Calculated properties

NbMoN2 (P3m1), Zr incorporated on the Nb sublattice (ZrNb) (site 2 of 2), on 1 of 8 sublattice sites / r²SCAN / density of states within about 0.4 eV of the Fermi level: 0.293 states/eV per atom
W2Se3Te (Pmc21), sheet, 2 layers / HSE06@PBE / calculated band gap: 1.48 eV